Hg4Se3Te (space group P-43m); LDA; volume per atom: 29.6 Å^3/atom